Relaxed structures from a DFT study of these cases:
- interstitial O in Al2Ti (Cmmm)
- interstitial O next to a vacancy of Ti in Al2Ti (Cmmm)
- interstitial O next to a vacancy of Al in Al2Ti (Cmmm)

They can include metastable forms and reference structures, such as a clean host or a free molecule. Learned potentials proposed many of the starting structures, and made any amorphous part.

A periodic cell (Al144OTi72), relaxed in r2SCAN:
217
Lattice="-11.747 0 11.9692 11.747 0 11.9692 -11.747 12.0779 0" pbc="T T T"
O -9.789 10.118 0.488
Al -0.042 0.022 2.031
Al -1.962 2.089 1.996
Al -3.917 3.957 1.993
Al -5.867 6.036 1.999
Al -7.789 8.093 2.051
Al -9.789 9.979 2.286
Al -1.975 0.019 4.003
Al 1.958 0.031 4
Ti -3.922 1.897 3.993
Ti -0.004 1.904 4.005
Ti -5.872 4.148 3.991
Ti -1.958 4.15 3.99
Al -7.823 6.029 3.995
Al -3.911 6.033 3.993
Ti -9.789 7.897 3.986
Ti -5.854 7.92 4.005
Ti -11.789 10.205 4.011
Ti -7.789 10.205 4.011
Al -3.92 0.006 5.987
Al -0.002 0.01 5.993
Al 3.918 0.01 5.993
Al -5.875 2.086 5.986
Al -1.961 2.091 5.992
Al 1.958 2.096 5.996
Al -7.831 3.951 5.988
Al -3.916 3.957 5.99
Al -0.001 3.961 5.991
Al -9.789 6.032 5.988
Al -5.871 6.033 5.991
Al -1.957 6.037 5.985
Al -11.751 8.12 5.986
Al -7.828 8.12 5.986
Al -3.911 8.119 5.988
Al -13.715 9.995 5.993
Al -9.789 9.99 5.976
Al -5.864 9.995 5.993
Al -5.867 0.003 7.973
Al -1.958 0.003 7.981
Al 1.958 0.003 7.98
Al 5.873 0.003 7.981
Ti -7.832 1.88 7.98
Ti -3.916 1.895 7.983
Ti -0.001 1.895 7.985
Ti 3.917 1.895 7.985
Ti -9.789 4.145 7.982
Ti -5.875 4.146 7.985
Ti -1.957 4.154 7.985
Ti 1.958 4.157 7.985
Al -11.747 6.035 7.982
Al -7.832 6.035 7.982
Al -3.915 6.038 7.982
Al 0 6.043 7.98
Ti -13.704 7.926 7.98
Ti -9.789 7.925 7.977
Ti -5.874 7.926 7.98
Ti -1.956 7.928 7.974
Ti -15.663 10.19 7.977
Ti -11.746 10.189 7.975
Ti -7.832 10.189 7.975
Ti -3.915 10.19 7.977
Al -3.909 0.002 9.972
Al 0.001 0 9.974
Al 3.915 0 9.974
Al 7.825 0.002 9.972
Al -9.789 2.073 9.962
Al -5.876 2.08 9.978
Al -1.955 2.088 9.976
Al 1.958 2.088 9.977
Al 5.871 2.088 9.976
Al -11.746 3.945 9.98
Al -7.833 3.945 9.98
Al -3.916 3.957 9.978
Al 0.002 3.963 9.979
Al 3.914 3.963 9.979
Al -13.704 6.037 9.977
Al -9.789 6.032 9.977
Al -5.875 6.037 9.977
Al -1.954 6.046 9.976
Al 1.958 6.058 9.979
Al -15.662 8.123 9.974
Al -11.746 8.121 9.973
Al -7.832 8.121 9.973
Al -3.916 8.123 9.974
Al 0.008 8.144 9.974
Al -17.611 9.997 9.96
Al -13.705 9.993 9.973
Al -9.789 9.992 9.971
Al -5.874 9.993 9.973
Al -1.968 9.997 9.96
Al -19.586 12.048 9.962
Al -21.536 12.044 11.913
Al -5.852 0.013 11.964
Al -1.955 0 11.969
Al 1.958 0 11.967
Al 5.87 0 11.969
Al 9.768 0.013 11.964
Ti -11.737 1.856 11.972
Ti -7.842 1.856 11.972
Ti -3.909 1.893 11.968
Ti 0.001 1.892 11.97
Ti 3.915 1.892 11.97
Ti 7.825 1.893 11.968
Ti -13.704 4.146 11.97
Ti -9.789 4.125 11.973
Ti -5.875 4.146 11.97
Ti -1.954 4.156 11.968
Ti 1.958 4.157 11.971
Ti 5.87 4.156 11.968
Al -15.663 6.041 11.968
Al -11.745 6.032 11.969
Al -7.833 6.032 11.969
Al -3.915 6.041 11.968
Al 0.005 6.053 11.97
Al 3.911 6.053 11.97
Ti -17.631 7.934 11.971
Ti -13.705 7.928 11.969
Ti -9.789 7.925 11.966
Ti -5.874 7.928 11.969
Ti -1.947 7.934 11.971
Ti 1.958 7.981 11.967
Ti -19.508 10.193 11.961
Ti -15.663 10.191 11.971
Ti -11.747 10.187 11.966
Ti -7.832 10.187 11.966
Ti -3.916 10.191 11.971
Ti -0.07 10.193 11.961
Al -7.79 0.022 14
Al -3.91 0.006 13.966
Al 0.002 0 13.961
Al 3.914 0 13.961
Al 7.825 0.006 13.966
Al -9.789 2.064 13.984
Al -5.869 2.089 13.965
Al -1.955 2.087 13.962
Al 1.958 2.086 13.962
Al 5.871 2.087 13.962
Al -11.744 3.947 13.965
Al -7.834 3.947 13.965
Al -3.915 3.957 13.962
Al 0 3.958 13.963
Al 3.915 3.958 13.963
Al -13.703 6.036 13.962
Al -9.789 6.032 13.96
Al -5.876 6.036 13.962
Al -1.964 6.036 13.968
Al 1.958 6.043 13.958
Al -15.659 8.121 13.965
Al -11.747 8.12 13.961
Al -7.832 8.12 13.961
Al -3.919 8.121 13.965
Al -0.042 8.093 14.021
Al -17.605 9.997 13.978
Al -13.703 9.994 13.963
Al -9.789 9.992 13.96
Al -5.875 9.994 13.963
Al -1.973 9.997 13.978
Al -5.856 0.019 15.972
Al -1.957 0.004 15.953
Al 1.958 0.001 15.952
Al 5.873 0.004 15.953
Ti -7.827 1.904 15.974
Ti -3.909 1.897 15.962
Ti 0 1.891 15.955
Ti 3.915 1.891 15.955
Ti -5.873 4.15 15.959
Ti -1.959 4.148 15.96
Ti 1.958 4.149 15.958
Ti -9.789 4.154 15.964
Al -11.748 6.037 15.955
Al -7.83 6.037 15.955
Al -3.92 6.033 15.962
Al -0.008 6.029 15.964
Ti -13.706 7.924 15.955
Ti -9.789 7.923 15.952
Ti -5.872 7.924 15.955
Ti -1.978 7.92 15.974
Ti -15.659 10.192 15.96
Ti -11.75 10.188 15.954
Ti -7.829 10.188 15.954
Ti -3.92 10.192 15.96
Al -0.004 0.006 17.939
Al 3.92 0.006 17.939
Al -9.789 6.036 17.95
Al -11.75 8.118 17.94
Al -7.828 8.118 17.94
Al -13.711 9.994 17.943
Al -9.789 9.992 17.929
Al -5.867 9.994 17.943
Al -3.911 0.006 17.956
Al -5.87 2.091 17.961
Al -1.957 2.086 17.956
Al 1.958 2.085 17.951
Al -7.83 3.961 17.96
Al -3.915 3.957 17.959
Al 0 3.951 17.957
Al -5.874 6.037 17.954
Al -1.96 6.033 17.96
Al -3.92 8.119 17.957
Al -1.964 0.003 19.943
Ti 0 1.88 19.949
Al -7.832 6.043 19.949
Ti -9.789 7.926 19.918
Ti -5.875 7.928 19.943
Ti -11.767 10.187 19.894
Ti -7.811 10.187 19.894
Al -9.789 12.076 19.914
Ti -3.916 1.895 19.952
Ti -1.956 4.146 19.955
Ti -5.875 4.154 19.955
Al -3.916 6.038 19.952
Al -9.789 10.003 21.774
Al -1.955 2.08 21.948
Al -3.915 3.957 21.947
Al -5.878 6.046 21.946
Al -7.839 8.144 21.943
Al -11.739 12.048 21.931

A periodic cell (Al144OTi72), relaxed in r2SCAN:
217
Lattice="-11.747 0 11.9692 11.747 0 11.9692 -11.747 12.0779 0" pbc="T T T"
Al -0.011 0.039 1.995
Al -1.962 2.09 1.995
Al -3.92 3.957 1.995
Al -5.916 6.026 1.995
Al -7.845 8.209 1.995
Al -9.789 10.162 1.995
Al -1.955 0.003 3.992
Al 1.958 0.04 3.997
Ti -3.913 1.888 3.992
Ti -0.009 1.908 3.998
Ti -5.864 4.137 3.994
Ti -1.962 4.151 3.992
Al -7.826 5.997 4.027
Al -3.927 6.041 3.983
Ti -9.789 7.947 4.04
Ti -5.91 7.921 3.975
Ti -11.718 10.195 3.981
Ti -7.86 10.195 3.981
Al 0.002 0.005 5.986
Al 3.914 0.005 5.986
Al -5.87 2.077 5.99
Al -1.961 2.084 5.988
Al 1.958 2.093 5.989
Al -7.823 3.946 5.998
Al -3.916 3.955 5.988
Al -0.003 3.961 5.985
Al -9.789 6.032 6.005
Al -5.871 6.039 5.988
Al -1.964 6.041 5.981
Al -11.75 8.127 6.002
Al -7.828 8.127 6.002
Al -3.926 8.123 5.978
Al -13.699 9.991 5.983
Al -9.789 10.007 5.998
Al -5.88 9.991 5.983
Al -15.66 12.074 5.985
Al 1.958 0.002 7.981
Ti -7.829 1.888 7.984
Ti -3.916 1.885 7.979
Ti -0.002 1.888 7.975
Ti 3.918 1.888 7.975
Ti -9.789 4.149 7.985
Ti 1.958 4.149 7.974
Ti -5.87 4.151 7.982
Ti -1.961 4.151 7.977
Al -11.749 6.041 7.987
Al -7.829 6.041 7.987
Al -3.916 6.041 7.979
Al -0.002 6.041 7.972
Ti -13.707 7.928 7.986
Ti -9.789 7.931 7.99
Ti -5.871 7.928 7.986
Ti -1.96 7.928 7.973
Ti -15.663 10.185 7.979
Ti -11.75 10.19 7.987
Ti -7.829 10.19 7.987
Ti -3.916 10.185 7.979
Al -17.619 12.075 7.98
Al -13.706 12.075 7.979
Al -5.872 12.075 7.979
Al -7.833 0.005 9.973
Al -9.789 2.093 9.97
Al -5.871 2.084 9.971
Al -1.962 2.077 9.969
Al 1.958 2.076 9.967
Al 5.877 2.077 9.969
Al -0.008 3.946 9.961
Al 3.924 3.946 9.961
Al -11.75 3.961 9.974
Al -7.828 3.961 9.974
Al -3.915 3.955 9.971
Al -13.711 6.041 9.978
Al -9.789 6.041 9.978
Al -5.867 6.041 9.978
Al -1.96 6.039 9.971
Al 1.958 6.032 9.954
Al -15.673 8.123 9.981
Al -11.75 8.124 9.98
Al -7.828 8.124 9.98
Al -3.905 8.123 9.981
Al -0.003 8.127 9.957
Al -17.627 9.991 9.976
Al -13.71 9.992 9.977
Al -9.789 9.995 9.977
Al -5.869 9.992 9.977
Al -1.952 9.991 9.976
Al -15.666 12.074 9.974
Al -11.75 12.076 9.974
Al -7.828 12.076 9.974
Al -3.913 12.074 9.974
Ti 1.958 4.119 11.932
Al -0.006 5.997 11.932
Al 3.921 5.997 11.932
Ti 1.958 7.947 11.919
Al -9.789 0.04 11.962
Al -5.877 0.003 11.967
Al 9.792 0.003 11.967
Ti -11.756 1.908 11.961
Ti -7.822 1.908 11.961
Ti -3.918 1.888 11.967
Ti -0.006 1.879 11.966
Ti 3.922 1.879 11.966
Ti 7.834 1.888 11.967
Ti -1.967 4.137 11.965
Ti 5.883 4.137 11.965
Ti -13.709 4.151 11.967
Ti -9.789 4.157 11.967
Ti -5.87 4.151 11.967
Al -15.674 6.041 11.976
Al -11.751 6.043 11.972
Al -7.828 6.043 11.972
Al -3.904 6.041 11.976
Ti -17.657 7.921 11.984
Ti -13.714 7.929 11.973
Ti -9.789 7.929 11.971
Ti -5.864 7.929 11.973
Ti -1.922 7.921 11.984
Ti -19.607 10.195 11.978
Ti -15.667 10.188 11.968
Ti -11.749 10.188 11.97
Ti -7.829 10.188 11.97
Ti -3.911 10.188 11.968
Ti 0.029 10.195 11.978
Al -13.709 12.073 11.969
Al -9.789 12.075 11.968
Al -5.869 12.073 11.969
Al -7.82 0.039 13.964
Al -9.789 2.1 13.964
Al -5.869 2.09 13.964
Al -1.967 2.07 13.964
Al 1.958 2.086 13.964
Al 5.883 2.07 13.964
Al -0.021 3.924 13.964
Al 3.936 3.924 13.964
Al -11.749 3.965 13.964
Al -7.83 3.965 13.964
Al -3.912 3.957 13.964
Al 1.958 5.783 13.964
Al -13.711 6.039 13.964
Al -9.789 6.043 13.964
Al -5.867 6.039 13.964
Al -1.915 6.026 13.964
O 1.958 7.593 13.964
Al -15.685 8.12 13.964
Al -11.75 8.123 13.964
Al -7.828 8.123 13.964
Al -3.894 8.12 13.964
Al 0.013 8.209 13.964
Al -17.615 10.014 13.964
Al -13.712 9.99 13.964
Al -9.789 9.992 13.964
Al -5.866 9.99 13.964
Al -1.964 10.014 13.964
Al -15.668 12.076 13.964
Al -11.75 12.074 13.964
Al -7.828 12.074 13.964
Al -3.91 12.076 13.964
Ti -1.922 7.921 15.944
Al -5.877 0.003 15.961
Ti -7.822 1.908 15.968
Ti -3.918 1.888 15.962
Ti -0.006 1.879 15.962
Ti 3.922 1.879 15.962
Ti -1.967 4.137 15.963
Ti 1.958 4.119 15.996
Ti -9.789 4.157 15.961
Ti -5.87 4.151 15.961
Al -11.751 6.043 15.957
Al -7.828 6.043 15.957
Al -3.904 6.041 15.952
Al -0.006 5.997 15.996
Ti -13.714 7.929 15.956
Ti -9.789 7.929 15.957
Ti -5.864 7.929 15.956
Ti -15.667 10.188 15.961
Ti -11.749 10.188 15.958
Ti -7.829 10.188 15.958
Ti -3.911 10.188 15.961
Al -13.709 12.073 15.959
Al -9.789 12.075 15.96
Al -5.869 12.073 15.959
Al -11.75 8.124 17.948
Al -7.828 8.124 17.948
Al -3.905 8.123 17.947
Al -5.871 2.084 17.957
Al -1.962 2.077 17.959
Al 1.958 2.076 17.961
Al -0.008 3.946 17.967
Al -7.828 3.961 17.955
Al -3.915 3.955 17.957
Al -9.789 6.041 17.95
Al -5.867 6.041 17.95
Al -1.96 6.039 17.957
Al -13.71 9.992 17.951
Al -9.789 9.995 17.951
Al -5.869 9.992 17.951
Al -15.666 12.074 17.955
Al -11.75 12.076 17.954
Al -7.828 12.076 17.954
Al 1.958 0.002 19.947
Ti -3.916 1.885 19.949
Ti -5.87 4.151 19.946
Al -7.829 6.041 19.941
Al -3.916 6.041 19.949
Ti -9.789 7.931 19.938
Ti -5.871 7.928 19.942
Ti -11.75 10.19 19.941
Ti -7.829 10.19 19.941
Al -13.706 12.075 19.949
Ti -0.002 1.888 19.954
Ti -1.961 4.151 19.951
Al 0.002 0.005 21.943
Al -1.961 2.084 21.941
Al -3.916 3.955 21.941
Al -5.871 6.039 21.94
Al -7.828 8.127 21.926
Al -9.789 10.007 21.93

A periodic cell (Al144OTi72), relaxed in r2SCAN:
217
Lattice="-11.747 0 11.9692 11.747 0 11.9692 -11.747 12.0779 0" pbc="T T T"
Al -1.96 2.08 1.997
Al -3.913 3.955 1.997
Al -5.871 6.037 1.998
Al -7.822 8.124 2.004
Al -11.754 12.072 2.004
Al -9.7 10.125 2.067
Al -1.963 0.005 3.996
Al 1.957 0.016 4.009
Ti -3.917 1.892 3.99
Ti -0.003 1.901 3.998
Ti -5.872 4.147 3.99
Ti -1.955 4.148 3.991
Al -7.826 6.034 3.996
Al -3.911 6.036 3.99
Ti -5.865 7.923 3.995
Ti -7.821 10.187 4.009
Ti -9.777 7.918 4.063
Ti -11.759 10.199 4.063
Al -3.918 0.004 5.986
Al -0.001 0.015 5.996
Al 3.916 0.005 5.989
Al -5.874 2.084 5.985
Al -1.96 2.088 5.987
Al 1.959 2.091 5.99
Al -7.83 3.951 5.987
Al -3.915 3.955 5.985
Al 0 3.959 5.987
Al -9.788 6.024 5.996
Al -5.871 6.035 5.986
Al -1.957 6.038 5.984
Al -11.754 8.119 6.003
Al -7.822 8.118 5.998
Al -3.914 8.121 5.983
Al -13.714 9.999 5.998
Al -9.782 9.997 6.003
Al -5.871 9.996 5.986
Al -5.868 0.005 7.975
Al -1.959 0.004 7.984
Al 1.959 0.004 7.984
Al 5.871 0.004 7.979
Ti -7.831 1.891 7.978
Ti -3.914 1.893 7.978
Ti 0 1.89 7.978
Ti 3.917 1.891 7.98
Ti -9.789 4.149 7.978
Ti -5.875 4.146 7.978
Ti -1.959 4.148 7.978
Ti 1.957 4.148 7.979
Al -11.748 6.035 7.984
Al -7.83 6.035 7.984
Al -3.921 6.034 7.975
Al -0.003 6.036 7.978
Ti -13.705 7.926 7.981
Ti -9.789 7.925 7.977
Ti -5.875 7.927 7.976
Ti -1.968 7.924 7.976
Ti -15.661 10.19 7.976
Ti -11.747 10.192 7.977
Ti -7.831 10.191 7.981
Ti -3.926 10.194 7.969
Al -1.996 9.991 9.947
Al -7.821 0.01 9.967
Al -3.906 0.004 9.971
Al 0.001 0 9.975
Al 3.914 0.001 9.975
Al 7.82 0.004 9.969
Al -9.787 2.087 9.971
Al -5.871 2.087 9.97
Al -1.956 2.083 9.972
Al 1.957 2.084 9.973
Al 5.873 2.084 9.973
Al 3.921 3.95 9.969
Al -11.746 3.954 9.973
Al -7.833 3.956 9.972
Al -3.918 3.952 9.97
Al -0.002 3.952 9.971
Al -13.703 6.038 9.975
Al -9.79 6.039 9.975
Al -5.883 6.035 9.971
Al -1.968 6.029 9.967
Al 1.962 6.015 9.955
Al -15.656 8.121 9.971
Al -11.746 8.122 9.974
Al -7.835 8.123 9.973
Al -3.938 8.117 9.961
Al -0.018 8.12 9.96
Al -17.598 10 9.961
Al -13.702 9.994 9.973
Al -9.79 9.995 9.974
Al -5.88 9.996 9.971
Ti -2.041 7.908 11.94
Ti 2.017 7.915 11.879
Ti -19.495 10.208 11.94
Ti -0.059 10.201 11.879
Al -5.854 0.016 11.962
Al -1.954 0 11.97
Al 1.957 0.001 11.97
Al 5.869 0.002 11.971
Al 9.76 0.024 11.966
Ti -11.751 1.883 11.963
Ti -7.827 1.894 11.966
Ti -3.91 1.892 11.968
Ti 0.001 1.891 11.968
Ti 3.913 1.893 11.969
Ti 7.822 1.896 11.97
Ti -13.702 4.146 11.969
Ti -9.79 4.148 11.968
Ti -5.88 4.147 11.968
Ti -1.962 4.145 11.966
Ti 5.883 4.143 11.97
Ti 1.962 4.155 11.963
Al -15.658 6.037 11.971
Al -11.746 6.038 11.97
Al -7.835 6.039 11.97
Al -3.935 6.022 11.962
Al -0.014 6.05 11.975
Al 3.945 6.015 11.966
Ti -17.613 7.923 11.966
Ti -13.703 7.928 11.97
Ti -9.791 7.929 11.972
Ti -5.878 7.927 11.968
Ti -15.658 10.19 11.968
Ti -11.746 10.188 11.972
Ti -7.833 10.189 11.97
Ti -3.923 10.193 11.966
Al -21.522 12.067 11.975
O 0.979 9.058 13.092
Al -7.803 0.014 13.961
Al -3.91 0.003 13.965
Al 0.002 0.001 13.964
Al 3.913 0.002 13.964
Al 7.829 0.002 13.967
Al -9.791 2.076 13.962
Al -5.869 2.088 13.965
Al -1.954 2.085 13.965
Al 1.956 2.086 13.962
Al 5.871 2.084 13.966
Al -11.746 3.953 13.962
Al -7.835 3.954 13.965
Al -3.92 3.951 13.965
Al 0.002 3.963 13.962
Al 3.918 3.959 13.966
Al -13.702 6.037 13.964
Al -9.791 6.038 13.964
Al -5.879 6.036 13.965
Al -1.986 6.025 13.961
Al 1.965 6.045 13.973
Al -0.09 7.992 14.036
Al -15.657 8.12 13.966
Al -11.747 8.122 13.965
Al -7.833 8.123 13.964
Al -3.929 8.125 13.971
Al -17.607 9.992 13.971
Al -13.703 9.994 13.964
Al -9.79 9.994 13.965
Al -5.879 9.997 13.966
Al -1.967 9.993 13.974
Al -5.867 0.004 15.963
Al -1.955 0 15.959
Al 1.957 0 15.96
Al 5.869 0.003 15.96
Ti -7.828 1.896 15.964
Ti -3.911 1.892 15.962
Ti 0.001 1.889 15.958
Ti 3.913 1.891 15.96
Ti -5.878 4.147 15.962
Ti -1.962 4.142 15.964
Ti 1.961 4.138 15.968
Ti -9.79 4.15 15.958
Al -11.746 6.039 15.96
Al -7.834 6.039 15.959
Al -3.922 6.035 15.963
Al 0.001 6.023 15.979
Ti -13.702 7.928 15.96
Ti -9.791 7.929 15.958
Ti -5.879 7.928 15.961
Ti -1.968 7.929 15.978
Ti -15.658 10.189 15.961
Ti -11.746 10.188 15.958
Ti -7.834 10.188 15.96
Ti -3.925 10.194 15.965
Al -3.914 0.002 17.952
Al 3.915 0.001 17.953
Al -5.873 2.086 17.955
Al -1.958 2.082 17.955
Al 1.958 2.08 17.956
Al -0.001 3.948 17.959
Al -7.832 3.957 17.955
Al -3.917 3.953 17.955
Al -9.789 6.042 17.955
Al -5.875 6.037 17.952
Al -1.958 6.033 17.959
Al -11.746 8.123 17.96
Al -7.833 8.123 17.956
Al -3.918 8.121 17.955
Al -13.703 9.994 17.956
Al -9.79 9.994 17.96
Al -5.875 9.996 17.953
Al -11.747 12.075 17.955
Al -1.963 0.003 19.942
Al 1.961 0.003 19.947
Ti -3.919 1.891 19.946
Ti 0.001 1.891 19.948
Ti -5.87 4.148 19.946
Ti -1.959 4.148 19.949
Al -7.826 6.036 19.942
Al -3.913 6.035 19.948
Ti -5.864 7.923 19.938
Ti -7.822 10.193 19.946
Ti -9.784 7.926 19.963
Ti -11.752 10.19 19.963
Al -0.004 0.024 21.924
Al -1.963 2.089 21.939
Al -3.915 3.955 21.942
Al -5.862 6.035 21.939
Al -7.793 8.126 21.916
Al -9.771 9.997 21.929

A periodic cell (Al144OTi71), relaxed in r2SCAN:
216
Lattice="-11.747 0 11.9692 11.747 0 11.9692 -11.747 12.0779 0" pbc="T T T"
Al -0.014 0.005 1.984
Al -1.965 2.086 1.994
Al -3.917 3.956 1.996
Al -5.866 6.043 1.99
Al -7.782 8.085 2.006
Al -9.789 9.958 1.992
Ti -11.74 10.175 3.938
Ti -7.838 10.175 3.938
Al 1.958 0.003 3.963
Ti -3.92 1.891 3.994
Ti 0 1.885 3.982
Ti -1.955 4.146 3.988
Ti -5.885 4.155 3.982
Al -7.834 6.044 3.976
Al -3.908 6.032 3.993
Ti -9.789 7.933 3.957
Ti -5.851 7.924 4.001
Al -13.709 12.072 3.985
Al -3.916 0 5.985
Al -5.877 2.083 5.988
Al -1.955 2.083 5.981
Al 1.958 2.08 5.976
Al -7.832 3.954 5.984
Al -3.916 3.954 5.985
Al 0.001 3.954 5.986
Al -9.789 6.042 5.974
Al -5.876 6.033 5.982
Al -1.955 6.033 5.987
Al -11.746 8.125 5.97
Al -7.833 8.125 5.97
Al -3.916 8.122 5.985
Al -13.699 9.994 5.974
Al -9.789 9.992 5.962
Al -5.879 9.994 5.974
Al -11.741 12.071 5.97
Al -7.837 12.071 5.97
Al -1.949 0.001 7.972
Al 1.958 0 7.97
Al 5.865 0.001 7.972
Ti -7.831 1.885 7.988
Ti -3.911 1.891 7.976
Ti 0.004 1.889 7.975
Ti 3.912 1.889 7.975
Ti -5.876 4.146 7.981
Ti 1.958 4.146 7.976
Ti -9.789 4.154 7.974
Ti -1.946 4.155 7.988
Al -11.745 6.039 7.974
Al -7.834 6.039 7.974
Al -3.923 6.032 7.976
Al 0.003 6.044 7.993
Ti -13.697 7.929 7.97
Ti -9.789 7.93 7.97
Ti -5.881 7.929 7.97
Ti -1.98 7.924 7.968
Ti -15.65 10.191 7.976
Ti -11.741 10.188 7.974
Ti -7.837 10.188 7.974
Ti -3.928 10.191 7.976
Al -17.617 12.072 7.985
Al -7.817 0.005 9.985
Al -3.897 0.005 9.97
Al 0.005 0.004 9.972
Al 3.91 0.004 9.972
Al 7.813 0.005 9.97
Al -9.789 2.085 9.963
Al -5.866 2.086 9.975
Al -1.948 2.09 9.97
Al 1.958 2.097 9.972
Al 5.863 2.09 9.97
Al -11.746 3.954 9.973
Al -7.832 3.954 9.973
Al -3.914 3.956 9.973
Al 0.008 3.973 9.981
Al 3.907 3.973 9.981
Al -13.698 6.037 9.971
Al -9.789 6.037 9.973
Al -5.88 6.037 9.971
Al -1.966 6.043 9.979
Al 1.958 6.091 10.021
Al -15.643 8.118 9.965
Al -11.743 8.122 9.971
Al -7.836 8.122 9.971
Al -3.935 8.118 9.965
Al -0.05 8.085 9.963
Al -17.584 9.991 9.97
Al -13.694 9.995 9.97
Al -9.789 9.995 9.972
Al -5.885 9.995 9.97
Al -1.995 9.991 9.97
Al -9.789 0.018 11.969
Al -5.829 0.026 11.969
Al -1.946 0.006 11.969
Al 1.958 0.009 11.969
Al 5.861 0.006 11.969
Al 9.745 0.026 11.969
Ti -11.751 1.886 11.969
Ti -7.827 1.886 11.969
Ti -3.901 1.899 11.969
Ti 0.001 1.902 11.969
Ti 3.914 1.902 11.969
Ti 7.816 1.899 11.969
Ti -13.703 4.146 11.969
Ti -9.789 4.135 11.969
Ti -5.875 4.146 11.969
Ti -1.961 4.151 11.969
Ti 1.958 4.181 11.969
Ti 5.876 4.151 11.969
Al -15.654 6.034 11.969
Al -11.743 6.035 11.969
Al -7.835 6.035 11.969
Al -3.925 6.034 11.969
Al 0.032 6.122 11.969
Al 3.884 6.122 11.969
Ti -17.581 7.929 11.969
Ti -13.7 7.927 11.969
Ti -9.789 7.928 11.969
Ti -5.878 7.927 11.969
Ti -1.997 7.929 11.969
O 1.958 10.038 11.969
Ti -19.456 10.193 11.969
Ti -15.642 10.192 11.969
Ti -11.742 10.191 11.969
Ti -7.836 10.191 11.969
Ti -3.936 10.192 11.969
Ti -0.122 10.193 11.969
Al 1.958 6.091 13.918
Al -7.817 0.005 13.954
Al -3.897 0.005 13.969
Al 0.005 0.004 13.967
Al 3.91 0.004 13.967
Al 7.813 0.005 13.969
Al -9.789 2.085 13.976
Al -5.866 2.086 13.963
Al -1.948 2.09 13.969
Al 1.958 2.097 13.966
Al 5.863 2.09 13.969
Al -11.746 3.954 13.965
Al -7.832 3.954 13.965
Al -3.914 3.956 13.965
Al 0.008 3.973 13.958
Al 3.907 3.973 13.958
Al -13.698 6.037 13.967
Al -9.789 6.037 13.965
Al -5.88 6.037 13.967
Al -1.966 6.043 13.959
Al -15.643 8.118 13.973
Al -11.743 8.122 13.967
Al -7.836 8.122 13.967
Al -3.935 8.118 13.973
Al -0.05 8.085 13.975
Al -17.584 9.991 13.968
Al -13.694 9.995 13.968
Al -9.789 9.995 13.966
Al -5.885 9.995 13.968
Al -1.995 9.991 13.968
Al 0.003 6.044 15.945
Al -1.949 0.001 15.967
Al 1.958 0 15.969
Al 5.865 0.001 15.967
Ti -7.831 1.885 15.951
Ti -3.911 1.891 15.963
Ti 0.004 1.889 15.964
Ti 3.912 1.889 15.964
Ti -5.876 4.146 15.958
Ti 1.958 4.146 15.962
Ti -9.789 4.154 15.964
Ti -1.946 4.155 15.951
Al -11.745 6.039 15.964
Al -7.834 6.039 15.964
Al -3.923 6.032 15.962
Ti -13.697 7.929 15.968
Ti -9.789 7.93 15.969
Ti -5.881 7.929 15.968
Ti -1.98 7.924 15.97
Ti -15.65 10.191 15.962
Ti -11.741 10.188 15.965
Ti -7.837 10.188 15.965
Ti -3.928 10.191 15.962
Al -17.617 12.072 15.954
Al -3.916 0 17.954
Al -5.877 2.083 17.951
Al -1.955 2.083 17.957
Al 1.958 2.08 17.963
Al -7.832 3.954 17.955
Al -3.916 3.954 17.954
Al 0.001 3.954 17.953
Al -9.789 6.042 17.964
Al -5.876 6.033 17.956
Al -1.955 6.033 17.952
Al -11.746 8.125 17.969
Al -7.833 8.125 17.969
Al -3.916 8.122 17.954
Al -13.699 9.994 17.964
Al -9.789 9.992 17.976
Al -5.879 9.994 17.964
Al -11.741 12.071 17.969
Al -7.837 12.071 17.969
Ti -3.92 1.891 19.945
Al -3.908 6.032 19.945
Ti -5.851 7.924 19.937
Al 1.958 0.003 19.975
Ti 0 1.885 19.957
Ti -1.955 4.146 19.95
Ti -5.885 4.155 19.957
Al -7.834 6.044 19.962
Ti -9.789 7.933 19.981
Ti -11.74 10.175 20.001
Ti -7.838 10.175 20.001
Al -13.709 12.072 19.954
Al -1.965 2.086 21.945
Al -3.917 3.956 21.942
Al -5.866 6.043 21.948
Al -7.782 8.085 21.932
Al -9.789 9.958 21.946
Al -0.014 0.005 21.954
